Computed values

According to DFT-PBEsol, an atomically thin sheet of UNI (remark: doubtful) has a work function of 4.0 eV.
According to DFT-r2SCAN, intermetallic MoCo5Pt6 in Immm (at p = 6 GPa) (remark: doubtful) has a net magnetic moment of 0.8 μB/atom.